Calculated properties

Task: estimate the r2SCAN+rVV10 result for tetragonal KFeP [P4/nmm].
Answer: site magnetic moment (max.) 2.79 Bohr magnetons, μ_0M_s 0.00 T and energy of the lowest non-ferromagnetic order relative to the ferromagnetic state -372 meV per magnetic atom

Q: What does r2SCAN+rVV10 give for a (0001)-oriented surface of hexagonal NaNbO2 [P6_3/mmc]?
A: The surface energy σ is 1.3 J m-2.